Formula, Symmetry, Functional, Magnetic moment per atom [μB per atom]
FeGaO₂(OH)₂, "Fdd2, no. 43", r2SCAN+U, 0.00
NbMoO₂F₄, "I4/m, no. 87", r2SCAN+U, 0.00